InAlTe$_2$ (space group I$\bar{4}$2d) by hybrid DFT (HSE06) => ΔE$_f$ -0.40 eV atom⁻¹
CoV (space group Pm$\bar{3}$m) by DFT (r2SCAN) => avg. Fermi velocity v$_F$ 3.138 10⁵ m/s, spin polarisation of the electronic states near the Fermi level 67.91 %, largest single-site spin moment (m$_{max}$) 1.508 μB
Nb$_2$Ni$_3$Co (space group R$\bar{3}$m) by DFT (PBEsol) => atomic volume 12.5 Å3/atom
Hg$_2$Mg$_2$STe$_3$ (space group Pmmm) by DFT (LDA) (remark: doubtful: it includes the strain energy of another functional's geometry) => ΔE$_f$ -0.56 eV atom⁻¹
Nb$_3$Se$_2$ (space group I4/mmm), +3% (001) biaxial strain by r2SCAN+D3(BJ) => a 3.495 Å, cell parameter along the c axis 16.41 Å, mass density 7.236 g cm⁻³, ⟨d$_{NN}$⟩ 2.726 Å, smallest first-neighbour distance of selenium 2.725 Å, longest center-to-vertex distance in the Se coordination polyhedron 2.728 Å
SrAuAl (space group Pnma) by rMS-RPBEl (remark: doubtful: it includes the strain energy of another functional's geometry) => ΔE$_f$ -0.61 eV atom⁻¹
MgPd3Cu2 (space group P-3m1), +3% biaxial strain in the (10-10) plane by DFT (LDA) => calculated band gap 0.00 eV
PdGeS4 (space group P2/m) by HSE06+D3(BJ) => calculated band gap 0.58 eV